| Compound | Symmetry | Case | Functional | Remark | Result |
|---|---|---|---|---|---|
| IrLaCaSr2 | P4/mmm | Ni_Ir, 1 out of 6 | vdW-DF-C09 | - | density of states within about 0.4 eV of the Fermi level 0.758 states/eV per atom |
| IrMnBaAs2 | I-4m2 | - | PBEsol+DMFT | not the ground state | largest lasting moment of a d shell in the paramagnet 2.797 μB; largest instantaneous moment of a d shell 3.164 μB |
| CrV2WN4 | P-6m2 | neutral W-on-Cr antisite, 32-atom cell, from the pure elements | DFT (LDA) | doubtful: it includes the strain energy of another functional's geometry | defect formation energy -0.06 eV |
| Zn6NiIrBa2(11-20) slab | R-3m | 6.6 Å slab | PET-OMat-S (machine-learned potential) | - | surface energy 0.77 J/m2 |